DFT results

At the BEEF-vdW level, Co₂PtPdCuSi (P-4m2, tetragonal) (superlattice with a 2 + 2 repeat) (remark: doubtful: it includes the strain energy of another functional's geometry) shows an energy of formation of 0.1 eV per atom.